Simulation summary

C1 Mo2 N2 Zr1 [#44] by PET-OMat-S (machine-learned potential) -> lowest optical phonon at the zone centre (negative if imaginary) -123.2 cm⁻¹